Computed values

We ran PBEsol+DMFT on orthorhombic Ba2MnSi3 in Fmmm and found that its largest lasting moment of a d shell in the paramagnet is 3.633 μB and its largest instantaneous moment of a d shell is 3.728 μB.

We ran PBEsol+DMFT on Hf substituting for Fe in Fe3Ge in Pm-3m (1 in 24) and found that its largest lasting moment of a d shell in the paramagnet is 1.957 μB and its largest instantaneous moment of a d shell is 2.411 μB.

When Heusler MnCu2In is calculated with PBEsol+DMFT, the largest lasting moment of a d shell in the paramagnet is 3.572 μB and the largest instantaneous moment of a d shell is 3.695 μB.

When tantalum incorporated on the aluminum sublattice (TaAl) in monoclinic aluminum niobate (1/6 substitution) is calculated with PBEsol+DMFT, the largest lasting moment of a d shell in the paramagnet is 0.777 μB and the largest instantaneous moment of a d shell is 1.508 μB.